Simulation summary

| Compound | System | Theory | Remark | Result |
|---|---|---|---|---|
| one added water molecule (whole or as two hydroxyls) in amorphous In-Ga oxide (In:Ga = 1:5) | at a site beside a void where it rests at charge 0 as two hydroxyls, with O bonded to Ga at 1.97 Å, Ga at 2.12 Å, and O bonded to Ga at 1.93 Å, In at 2.17 Å, Fermi level at the conduction band minimum, against water vapour | HISS | a learned potential made the glass; not checked against measurements, and a related check on crystals missed; without dispersion; one site in one model | defect formation energy, q = 0 -0.95 eV |
| scandium-doped tetragonal ZrO2 (space group P42/nmc) with Sc on 12.5% of its cation sites and compensating vacancies on 3.12% of its O sites | epitaxially strained to the (001) plane of the polar phase at -2% biaxial strain, in its own lowest-energy orientation, single Zr28Sc4O62 SQS | HSE06 on r2SCAN+rVV10 geometries | not checked against measurements; the polar phase is strongly distorted | highest occupied level relative to that of the polar Pca2_1 film, aligned at the anions -0.14 eV; ΔE_CBM vs polar Pca21 film (anion alignment) 0.16 eV |